First-principles data

Sc2InN3 in P-3m1, #164
functional: DFT-PBE
lattice constant a: 3.251 Å
lattice constant c: 7.861 Å
density: 5.694 g/cm³
mean distance to the nearest neighbour: 2.270 Å
mean distance from In to its 6 nearest neighbours: 2.335 Å

HZO in Pc, #7
functional: DFT-PBE
lattice constant a: 5.164 Å
lattice constant b: 5.216 Å
lattice constant c: 5.353 Å
density: 7.796 g/cm³
mean distance to the nearest neighbour: 2.085 Å
β of the conventional cell: 99.61 °